Computed values

- B2NP (R3m), +1% biaxial strain in the (0001) plane: GFN1-xTB (tight binding) wavenumber of the lowest-lying optical phonon at the Brillouin zone centre (negative if imaginary) 281.1 1/cm
- Li2AgF6 (Cmmm, No. 65): SevenNet-0 (machine-learned potential) wavenumber of the lowest-lying optical phonon at the Brillouin zone centre (negative if imaginary) -34.37 1/cm